Crystal; Space group; Theory; Atomic volume [Å³ per atom]
Ir2Co; C2/c; SevenNet-0 (machine-learned potential); 13.4